First-principles data

With r²SCAN, we obtain for the (211) Mg₃BaO₄ surface (space group Pm3̄m, no. 221) (remark: perhaps lowered by a distortion) an E_surf of 0.2 J/m².
Calculations on the point defect Coᵢ in InZn₃AgS₅ (space group P1, no. 1) with r²SCAN, against HSE06's band edges yield a donor transition level below the conduction band minimum of 0.37 eV and a depth ΔE of the deepest defect level from the closer of Ec and Ev of 0.69 eV.